crystal	space group	system	theory	remark	result
HfSiO4	I41/amd	Ti on Hf's site, charge -2, spin 1, about Cs symmetry, nucleus: O with 1 Si at 1.60 Å, 1 Hf at 2.05 Å and 1 Ti at 2.30 Å, 2.3 Å from the atom with the most spin, mean of 2 alike	DD-PBE0 on HSE06 geometries	-	isotropic hyperfine interaction with the oxygen-17 nucleus -2.12 MHz; ¹⁷O dipolar hyperfine coupling T (A∥ = a_iso + 2T) 0.54 MHz; CQ(¹⁷O) -3.51 MHz; integrated spin magnetization in the atom's Voronoi volume 0.020 electrons
surface reaction N2O* → N2* + O* over Ir(111) in the presence of 3.1 adsorbed acac groups per nm²	-	1.61 nm² cell, acac: acetylacetonate	harmonic transition-state theory on optB88-vdW//rev-vdW-DF2	the same calculation in rev-vdW-DF2 missed its lab check on clean surfaces' barriers; an adsorbed state may be short-lived; the layer has a lower arrangement that the search missed; the search may have missed a lower arrangement of the layer	log₁₀ of the forward rate constant kf (s⁻¹) at 200 °C 13.0; log₁₀ of the forward rate constant kf (s⁻¹) at 300 °C 13.0; log₁₀ of the forward rate constant kf (s⁻¹) at 400 °C 13.1
amorphous HfO2 with 6.7 OH per nm², then modified (OH replaced by Cl: 6.7 per nm²)	-	recoil ejection of HfCl from the surface, kick along the outward normal to the group HfCl as a whole with ligands that it shared with its neighbours, which has 3 Hf-O, 3 Hf-Cl and 1 Cl-Hf bonds to the surface and whose Hf lies 3.66 Å below the highest atom, 1.19 nm² cell at 0 K, one trajectory after a recoil of 15.38 eV, the departing fragment being the kicked atoms with any ligands that hung on them, less any that have broken away	r²SCAN molecular dynamics	may be off, as the trajectory didn't conserve energy well; a learned potential made the glass	magnetic moment within the departing fragment's atomic spheres at 15.21 fs 0.00 μ_B; magnetic moment within the departing fragment's atomic spheres at 31.55 fs 0.00 μ_B; magnetic moment within the departing fragment's atomic spheres at 48.88 fs 0.00 μ_B; magnetic moment within the departing fragment's atomic spheres at 71.79 fs 0.00 μ_B; magnetic moment within the departing fragment's atomic spheres at 101.95 fs 0.00 μ_B; magnetic moment within the departing fragment's atomic spheres at 137.74 fs 0.00 μ_B
added Ni atom in a-As2Se3	-	mean over cells' lowest sites	PBEsol on r²SCAN geometries	not checked against measurements; a learned potential made the glass; the guest binds to a flaw of the glass in some cells	(+/2+) double donor level above the valence band 0.03 eV; (0/+) donor level above the valence band 0.17 eV; (−/0) acceptor level above the valence band 0.98 eV
HCO* on Ru(0001) bearing 3.1 pre-adsorbed N,N′-dimethylacetamidinate (Me-amd) ligands per nm²	-	1.59 nm² cell, Me-amd: N,N'-dimethylacetamidinate	rev-vdW-DF2	an adsorbed state may be short-lived	nearest-neighbour C_ads–Ru_surf distance 1.96 angstrom; nearest-neighbour O_ads–Ru_surf distance 2.19 angstrom; C-H bond length of the adsorbed species 1.13 angstrom; C-O bond length of the adsorbed species 1.28 angstrom
hexagonal SiC (silicon carbide)	No. 186	boron interstitial at the 30-degree C-core basal-plane Shockley partial, 4H polytype, Burgers vector 1/3⟨1-100⟩, line along ⟨11-20⟩, glide plane (0001), core structure: glide set, with its core atoms paired along the line, one defect per 12.3 Å of line	HSE06 on r²SCAN geometries	the same calculation in r2SCAN missed its lab check in Si	binding energy to the dislocation in charge state +1 (positive = attractive) 5.13 eV; binding energy to the dislocation in charge state -1 (positive = attractive) 6.16 eV
a-InGaZnO (In:Ga:Zn = 2:1:1)	-	Zn atom (bonded to 4 O; to 3 O without the defect; 2.40 Å from the defect) at interstitial H (charge -1; as a hydroxyl; nearest metals Zn at 2.4 Å, Zn at 2.4 Å, Ga at 2.8 Å, In at 2.9 Å and Ga at 3.0 Å)	HSE06 on r²SCAN geometries	such values missed their lab check; a learned potential made the glass; it may ionize in a larger cell; metals trap two of the electrons, and in HSE06 such forms are almost never as stable as charge +1; the sign means little, as η is near 1	C_Q (e²qQ/h) of ⁶⁷Zn 26.2 MHz
H3PO4-mediated hydrolytic scission of the Si–O bond in aqueous SiF3-OGa(OH)2(H2O) (a molecular model of gallium silicate)	-	3 further explicit waters, etchant at 1 mol/L, associative path	B3LYP-D4/C-PCM	this method missed its lab check; the vibrations don't confirm a saddle; the metal has fewer neighbors than in many solids, so may react far more easily than its film; the metal may hold too few waters; forms with a further bridge, which can be much lower, were left out	ΔG at 25 °C from the lower to the upper of the two points defining the ωB97M-V barrier 22.9 kJ/mol
the aqueous oxidation of the Si-Si bond of Si(OH)3-Si(GeH3)3 (a cluster model of SiGe) by peracetic acid	-	3 further explicit waters, etchant at 1 mol/L, multistep oxidation	ωB97M-V/SMD//B3LYP-D4	this method missed its lab check; in ωB97M-V/SMD it lies below a neighboring minimum, so is no barrier from that side	Gibbs energy ΔG of transition state 2 (transfer of hydrogen) relative to the infinitely separated reactants at 25 °C 52.9 kJ/mol
the reaction HCHO* → CH2* + O* on Rh(111) precovered with 9.9 CO per nm²	-	1.01 nm² cell	rev-vdW-DF2	not checked against measurements	ΔE_rxn (species adsorbed separately) 0.37 eV
gaseous CoCp(C4H6)⁻	-	doublet, rearranged, anion of: (butadiene)(cyclopentadienyl)cobalt	ωB97X-D3(BJ)	a ground state's spin is unsure	minimum internuclear distance r_min(Co–C) 1.946 angstrom
OH-terminated α-cristobalite SiO2(101) with 4.9 OH nm⁻² as single silanols	-	reaction B-O-H* + AlMe3 → B-O-AlMe2* + CH4 (next cycle's ligand exchange; following O-H* + BCl3 → O-BCl2* + HCl and then O-BCl2* + H2O → O-BCl(OH)* + HCl and then O-BCl(OH)* + H2O → O-B(OH)2* + HCl; the grafted B is bonded to one O of the surface), 1.63 nm² cell	RPBE//r²SCAN+rVV10	r2SCAN+rVV10 missed its lab check on barriers	ΔE‡ relative to the adsorbed reactants 0.36 eV; E(TS) − E(separated reactants) 0.18 eV
argutite (germanium oxide)	-	Ga on the Ge site, charge 0, spin 1/2, about Cs symmetry, nucleus: O with 2 Ge at 1.84 to 1.86 Å and 1 Ga at 1.95 Å, 2.75 Å from the atom with the most spin, mean of 2 alike	HSE	-	¹⁷O A-tensor eigenvalue of smallest magnitude 1.19 MHz; ¹⁷O principal hyperfine coupling constant (middle by magnitude) 1.39 MHz; principal component of A(¹⁷O) with the largest absolute value -10.8 MHz; core spin-polarisation contribution to A_iso(¹⁷O) 3.11 MHz
gas-phase dissociative ionization e⁻ + In(NHMe)3 → In(NHMe)2 + NHMe⁺ (rearranged) + 2 e⁻	-	-	CCSD(T)//ωB97X-D3(BJ)	not checked against measurements	Eth (thermochemical, 0 K) 8.70 eV
non-crystalline InGaZnO4	-	reaction Zn-O + H2S → Zn-SH + H-O of one molecule with one Zn-O bond, at one 1.92 Å bond picked as typical, with the attacked Zn bonded to 4 O, and the leaving O to 1 Ga, 1 Zn and 1 In at angles of 110° and 113° to the bond	r²SCAN on r²SCAN+rVV10 geometries	barely checked against measurements; a learned potential made the glass; other bonds change too; probably about 0.2 eV too low, to judge by coupled cluster on molecules; the search is unsure in glasses with a metal	ETS (vs. free gas + empty glass) 4.50 eV; activation barrier ΔE‡ referenced to the molecule's most stable precursor state at the bond 0.34 eV
the aqueous cleavage of the Ti-N bond of Ti(OH)3-NHTi(OH)3 (a cluster model of the oxidised surface of a nitride of Ti) by HBr	-	3 further explicit waters, etchant at 1 mol/L, its parts already together, a path on which the metal first binds the new group	PBE0-D3(BJ)/SMD//B3LYP-D4	this method missed its lab check; includes the metal's uptake of water; the metal may hold too few waters; forms with a further bridge, which can be much lower, were left out	ΔG of TS1 for Ti-Br bond formation at 25 °C with respect to the separate reactants -33.6 kJ/mol; Gibbs free energy change from the separated reactants to the bond-intact intermediate bearing a new non-water ligand on the metal center at 25 °C -34.1 kJ/mol; Gibbs free energy change from the separated reactants to the product complex at 25 °C -90.9 kJ/mol
cassiterite (stannic oxide)	-	Os on the Sn site, charge +1, spin 3/2, about D2h symmetry, nucleus: Sn with 6 O at 2.05 to 2.11 Å, 3.21 Å from the atom with the most spin, mean of 2 alike	PBEsol on HSE06 geometries	-	integrated spin magnetization in the atom's Voronoi volume 0.021 electrons
SiH3N(CH3)2 adsorbed on Co/Si-terminated CoSi(100) precovered with 3.2 Me-amd per nm²	-	1.56 nm² cell, Me-amd: N,N'-dimethylacetamidinate	r²SCAN+rVV10//rev-vdW-DF2	the same calculation in rev-vdW-DF2 missed its lab check on clean surfaces; it may split as it lands; the layer has a lower arrangement that the search missed; the slab's lower magnetic state isn't used	ΔE_ads (negative for stable adsorption) -0.82 eV
interstitial C atom close to the interface between SiO2 and 4H-SiC(11-20)	-	2.5 Å into the amorphous SiO2 from interface 2, bonded to 2 O + 1 Si at charge +2, bonded to 2 O + 1 Si at charge -2	HISS	one site in one model; includes a wider rearrangement of the stack; its rebonding leaves an atom further out short of a bond; the same calculation in HSE06 missed its lab check	U_eff = E(q+1) + E(q−1) − 2E(q) at q = -1 0.64 eV
zinc-blende Si0.5Ge0.5	No. 216	Co on the Si site, an ordered alloy, charge 0, spin 1/2, about C3v symmetry, nucleus: Si with 4 Ge at 2.40 to 2.41 Å, 3.89 Å from the atom with the most spin, mean of 6 alike	r²SCAN on HSE06 geometries	may be spin-contaminated; the isotropic part lacks core polarization	isotropic part of the ²⁹Si hyperfine tensor 2.62 MHz; axial spin-dipolar term b of the ²⁹Si A-tensor (A∥ = a_iso + 2b) 2.00 MHz
beta-Si3N4	P63/m	C on Si's site next to Ti on Si's site, charge +1, spin 1/2, about C1 symmetry, nucleus: N with 2 Si at 1.72 Å and 1 Ti at 1.88 Å, 2.77 Å from the atom with the most spin	r²SCAN on HSE06 geometries	-	e²Qq/h (¹⁴N) 0.78 MHz; integrated spin magnetization in the atom's Voronoi volume 0.085 electrons
InF3(01-12) surface	-	top In atom (originally bonded to 6 F) carrying 2 OiPr (the surface has 2 F fewer), 1.17 nm² cell	r²SCAN+rVV10	a state may be metastable	q_Bader(In) 2.15 e; net Bader charge of all ligands -1.16 e; displacement of the In atom toward the vacuum 0.11 angstrom; bond length from the In atom to its nearest bonded surface atom 2.09 angstrom; remaining back-bond count of the In atom to the surface 4
5 Ti(CH3CH(CH3)O)4 + 9 SiH2Cl2 → Ti5Si3 + 6 SiHCl3 + 20 CH3C(CH3)O + 16 H2 (Ti5Si3 solid, all other species gaseous)	-	-	ωB97M(2) with measured sublimation enthalpies and rev-vdW-DF2's formation energy of the solid	the same calculation in ωB97M-V missed its lab check	change in enthalpy on reaction, ΔH, at 298 K 25.19 eV
the aqueous equilibrium [Co(H2O)6]²⁺ + C6H8N3O2⁻ ⇌ [Co(C6H8N3O2)(H2O)3]⁺ + 3 H2O	-	ligand, in any protonation state: L-histidinate	ωB97M-V/C-PCM//B3LYP-D4 with no outer waters	the same calculation in ωB97M-V/SMD missed its lab check	log10 of the stability constant at 25 °C 23.9